First-principles data

| Formula | Space group | Theory | Refractive index at 589 nm (along a) | Refractive index at 589 nm (along b) | Refractive index at 589 nm (along c) |
|---|---|---|---|---|---|
| Rb5AsS4Cl2 | Amm2 | r2SCAN+rVV10 shifted to the HSE06 gap | 1.81 | 1.80 | 1.80 |